Computed values

r2SCAN predicts that Sc substituting for Zr in C15 ZrMo2 (Fd-3m) (1 in 8) has a lattice parameter along the a axis of 7.594 Å, an average distance from the dopant site to its 16 nearest neighbors of 3.182 Å and a per-atom volume change ΔV/V0 of -0.099 %.